otherwise H-covered Si(001)-2×1 with unrebonded SB steps, reaction SiHCl3(g) → SiCl3* + H* (dissociative adsorption) at two neighbouring atoms of a step's edge (bare Si and bare Si), 4.73 nm² cell by rev-vdW-DF2//r²SCAN+rVV10 (remark: r2SCAN+rVV10 missed its lab check on barriers; a spin crossing wasn't calculated; its electronic state is in doubt) -> activation energy with respect to the adsorbed reactant 0.27 eV, ETS relative to separated reactants -0.11 eV, reverse barrier 2.11 eV, maximum uphill energy along the reaction pathway, from any state to any later one 0.27 eV
hydroxylated α-cristobalite SiO2(101) with 4.9 single silanols per nm², reaction O-H* + O-AlCl2* → (O)2AlCl* + HCl (later ligand exchange; following O-H* + AlCl3 → O-AlCl2* + HCl; the grafted Al is bonded to one O and one OH of the surface), 1.63 nm² surface cell by rev-vdW-DF2//r²SCAN+rVV10 (remark: r2SCAN+rVV10 missed its lab check on barriers; a lower path may exist) -> forward activation energy 1.17 eV, reverse barrier from the adsorbed products 0.02 eV, ΔE‡_overall, largest rise from any state to a subsequent one, desorption step included 1.36 eV